With HISS, we obtain for monoclinic KICl (Cm, no. 8) a CBM effective mass of 1.09 mₑ.
With r²SCAN, we obtain for Li4AgAu3O4 (C2/m) a CBM effective mass of 0.61 mₑ.
Calculations on rhombohedral Bi2Sc2STe5 (R3m, no. 160) with HSE06 yield a CBM effective mass of 0.54 mₑ.
With HLE17, we obtain for ZnGeN2 (R-3m) a CBM effective mass of 0.33 mₑ.
Calculations on monoclinic Ba3SrH6Br2 (Cm, no. 8) with PBEsol (remark: doubtful) yield a CBM effective mass of 0.51 mₑ.
Calculations on rhombohedral In6AlP7 (R3m, no. 160) with PBEsol yield a CBM effective mass of 0.07 mₑ.
Calculations on trigonal Ga6P4AsSb (P3m1, no. 156) with HISS yield a CBM effective mass of 0.20 mₑ.
With SCAN, we obtain for Y2ScInN4 (Cmmm) a CBM effective mass of 0.31 mₑ.